[r2SCAN+rVV10 with HSE06 band edges] molybdenite (MoS2) in #194, Al_Mo (remark: the carriers may be the host's own; this method missed its lab check): transition level above valence band (0/-1) = 0.43 eV, transition level below conduction band (0/-1) = 1.05 eV
[HSE06] zincblende AlP in #216, O_i (remark: a lower state may be missing; this method missed its lab check): transition level above valence band (0/-2) = 1.73 eV, transition level below conduction band (0/-2) = 0.55 eV